Compound	Space group	Method	Permittivity at 633 nm (ε1)	Permittivity at 633 nm (ε2)
MgV2Ru3	P4/mmm, No. 123	DFT (r2SCAN)	13	53
Yb5Au3	I4/mcm, No. 140	DFT (r2SCAN)	-7.8	16
antiperovskite Ca3GeN	-	DFT (r2SCAN)	2.6	2.0
LuPtAs	P6_3/mmc, No. 194	DFT (r2SCAN)	1.7	16
SiTe	P-3m1	r²SCAN+rVV10	25	36
NdPt2Si2	P4/nmm	DFT (r2SCAN)	-1.6	11
Ca2Ir5InB2	P4/mbm, No. 127	DFT (r2SCAN)	4.9	17
CaLa5P6	C2/m, No. 12	r²SCAN+rVV10	5.5	6.3
SrNiGeSi2	I4mm	DFT (r2SCAN)	4.6	17
Ca8Pt2Sn	C2/m, No. 12	DFT (r2SCAN)	-3.7	13
Y2Zn3Ge	Fmmm, No. 69	DFT (r2SCAN)	-1.5	14
RaAl4	I4/mmm, No. 139	DFT (r2SCAN)	6.7	34
Sc3AgGa2	P4/mmm	DFT (r2SCAN)	-2.8	24
LaPd3Si	P4mm, No. 99	DFT (r2SCAN)	-5.4	15
Fe3Ni2Pd2	Cmmm, No. 65	DFT (r2SCAN)	-7.5	26
LaPtZn2Al	Imm2, No. 44	DFT (r2SCAN)	-7.5	11